tetragonal Mg1 Te1 [P42/mmc]
functional: r2SCAN+rVV10
formation energy: -0.63 eV atom⁻¹
measured: Mg1 Te1 (phase not stated): formation enthalpy -209.3 kJ/mol (298.15 K)

triclinic Hf2 Mg1 N5 Ta1 [P1], spin-restricted
functional: r²SCAN
formation energy: -1.57 eV atom⁻¹

TaW2N5 [P31m]
functional: r²SCAN
formation energy: -0.70 eV atom⁻¹

orthorhombic Mg1 O4 Si1 V1 [Pnma]
functional: r²SCAN
formation energy: -2.84 eV atom⁻¹